DFT results

Task: estimate the r2SCAN+rVV10 result for Rb4CrSe4 in P42/nmc.
Answer: electron effective mass m_n* (density of states) 5.1 mₑ, conduction-band effective DOS at 300 K 2.9e+20 per cm³, separation between the lowest conduction band and the next one of the same spin 0.00 eV, exchange splitting between the conduction band minima of the two spin channels 1.00 eV, hole eff. mass 3.1 mₑ and density of states effective mass of holes 1.8 mₑ